Computed values

Calculations on neutral antisite Si on the Sn sublattice in trigonal SnGeSi (P-3m1) (24-atom simulation cell) with DFT-HSE06 yield an electronic density of states near the Fermi level (within about 0.4 eV) of 0.128 states/eV per atom.
Calculations on the (11-20) surface of BaIrAlO6 (P312) (10.1 Å film) with DFT-r2SCAN yield a mean nearest-neighbour (NN) spacing of 1.914 angstrom, a slab thickness between the outermost nuclei of 10.97 angstrom and a shortest interatomic distance d_min of 1.685 angstrom.
Calculations on a neutral O interstitial in CaZn4Ge3 (P4/mmm) (32-atom cell) with DFT-HSE06 (remark: doubtful) yield an electronic density of states near the Fermi level (within about 0.4 eV) of 0.165 states/eV per atom.
Calculations on the (110) surface of TiNb (Pm-3m) (9.1 Å film) with DFT-r2SCAN yield a mean nearest-neighbour (NN) spacing of 2.698 angstrom, a slab thickness between the outermost nuclei of 6.806 angstrom and a shortest interatomic distance d_min of 2.667 angstrom.
Calculations on a neutral O self-interstitial in tetragonal BaAu2O2 (I4_1/amd) (30-atom cell, chemical potentials of the pure elements) with DFT-HSE06 yield an energy of formation of 0.48 eV.
With DFT-PBEsol, we obtain for rhombohedral ZnHfO3 (R-3) a ΔHf of -2.69 eV atom⁻¹.
With DFT-r2SCAN, we obtain for Se on the O site (site 1 of 2) in Rh2O3(II)-type iron sesquioxide (1 in every 24 substituted) (remark: doubtful: the run may have ended in a false, metastable or unconverged electronic or spin state) an a of 7.488 angstrom, a b of 5.126 angstrom, a unit-cell parameter c of 5.276 angstrom, an average bond length at the dopant site (4 nearest neighbors) of 2.370 angstrom and a lattice volume change on a per-atom basis of 1.040 %.
With WC, we obtain for trigonal Pt3SeS3Te2 (P3m1) an electronic density of states near the Fermi level (within about 0.4 eV) of 0.334 states/eV per atom.
With r2SCAN+rVV10, we obtain for a neutral B interstitial in Ti3FePd12 (P-6m2) (48-atom cell) (remark: doubtful) a net μ_spin per cell of 13.3 μB.
Calculations on Ga substituting for In in rock-salt InN (Fm-3m) (1 in 16) with DFT-r2SCAN yield a substitution energy E_sub of 0.03 eV.
With GW (G0W0@r2SCAN), we obtain for Na2HSI (P21/m) a calculated width of the largest electronic gap close to EF of 5.810 eV and a calculated electronic gap between occupied and empty levels of 5.810 eV.
With r2SCAN+D3(BJ), we obtain for monoclinic ZrNbSe2Te2 (P2/m) an a of 6.445 angstrom, a b of 3.696 angstrom and a unit-cell parameter c of 6.598 angstrom.
Calculations on Al substituting for Fe in MnFeGe (Pmmn) (1 in 8) with BEEF-vdW yield an electronic density of states near the Fermi level (within about 0.4 eV) of 0.606 states/eV per atom, a spin polarization P close to the Fermi level of -39.31 %, a net μ_spin per cell of 36.81 μB and a maximum site-projected spin moment of 2.962 μB.
With DFT-r2SCAN, we obtain for the (100) surface of CeNi2P2 (I4/mmm) (7.8 Å film) a workfunction of 3.66 eV.
With DFT-r2SCAN, we obtain for neutral antisite Hf on the Rh sublattice (site 1 of 2) in tetragonal HfNbRh6 (P4/mmm) (32-atom cell, chemical potentials of the pure elements) an energy of formation of 0.38 eV.
With DFT-r2SCAN, we obtain for Pt on the Ga site in chalcopyrite AGS (1 in every 8 substituted) a net μ_spin per cell of 3.001 μB and a maximum site-projected spin moment of 1.104 μB.